First-principles data

Compound  Symmetry  Functional  Result
BaAgCuSiTe4  Cc  DFT-r2SCAN  crystallographic density Dx 5.52 g/cm³; energy relative to the most stable decomposition products 16 meV/atom; cohesion energy 3.45 eV per atom
BaLaMgTaN4  P2_1/c  DFT-r2SCAN  crystallographic density Dx 6.82 g/cm³; energy relative to the most stable decomposition products 25 meV/atom; cohesion energy 5.69 eV per atom
LiNd2HO3  Immm  DFT-r2SCAN  crystallographic density Dx 7.02 g/cm³; energy relative to the most stable decomposition products -15 meV/atom
Ti2Nb4O  C2/m  DFT-r2SCAN  crystallographic density Dx 7.37 g/cm³; energy relative to the most stable decomposition products 64 meV/atom; cohesion energy 6.19 eV per atom; density of states at the Fermi level 1.05 per eV per atom